Calculated properties

Compound, System, Method, Remark, "Modification-induced vacuum level shift, measured against the potential deep inside the slab [eV]"
"4H-SiC(000-1) with one H on each top C atom, after adsorbing 6.1 H per nm²", lateral cell area of 0.98 nm², r2SCAN+rVV10, "a rebuilt layer, which a real surface needn't reach; on the hexagonally stacked one of this polytype's two terraces; this method missed its lab check on level shifts", 0.41